Computed values

* Sn3W(PO4)6 (R3): DFT-r2SCAN E(VB) − E(VB−1) 0.00 eV
* La4Ge3S12 (R3c): DFT-r2SCAN E(VB) − E(VB−1) 0.00 eV